Simulation summary

| crystal | space group | system | method | result | experiment |
|---|---|---|---|---|---|
| Zn2SiO3Se | Pbcm | - | r2SCAN+rVV10 | E_f -1.94 eV/atom | - |
| tricobalt tetraselenide (Co₃Se₄) | C2/c | - | r2SCAN | largest atomic magnetic moment 2.08 μB; volume magnetization μ_0M 0.00 T; magnitude of the spin polarisation P at the Fermi energy 0.00 %; FM stabilisation energy against the most favourable competing order -24 meV per magnetic atom | - |
| Sc₂Ni₂Si₃ | Cmcm | no spin | r2SCAN | density 4.72 g/cm3; atomization energy per atom 5.31 eV/atom; DOS at the Fermi level 0.429 per eV per atom | - |
| hafnium nitride (HfN) | P6₃/mmc | - | r2SCAN | E_f -1.88 eV/atom | HfN (B1, Fm-3m): formation enthalpy -88.2 kcal/mol (298 K) |